Simulation summary

Within r²SCAN+rVV10, the (1 0 0) face of anti-Th3P4-type Tb4Bi3 (top layer half a layer of Bi, then 2 Tb) is found to have a tensile surface stress averaged over directions of 0.5 N/m.

Within r²SCAN+rVV10, LaPuO2I2 (P4mm) is found to have a layer thickness between outermost nuclei of 6.15 Å, a layer strain when freed of -0.2 %, a layer spacing in the crystal of 9.18 Å and a shortest contact between layers of 4.22 Å.

A S antisite on the As site (S(As)) in CuGa2AsS2 (I-4m2) (in the growth that favours it most) was studied in r²SCAN with HSE06 band edges, where its formation energy with Fermi level in mid gap equals 0.23 eV.

Sr vacancy in SrCa8As6 (R-3) was studied in r²SCAN+rVV10 with HSE06 band edges, where its transition level above valence band (0/-1) equals 0.04 eV, its transition level below conduction band (0/-1) equals 2.01 eV, its transition level above valence band (-1/-2) equals 0.16 eV and its transition level below conduction band (-1/-2) equals 1.89 eV.